Simulation summary

[r2SCAN+rVV10] fivefold site of ScF₃(100), top Sc atom (originally bonded to 5 F) carrying 1 NMe2 (the surface has 1 F fewer), cell area 1.62 nm² (remark: a state may be metastable): Bader charge of the Sc atom = 2.24 e, total Bader charge of the ligands = -0.58 e, outward displacement of the Sc atom = 0.01 Å, length of the Sc atom's shortest bond to the surface = 2.01 Å, number of the Sc atom's remaining bonds to the surface = 5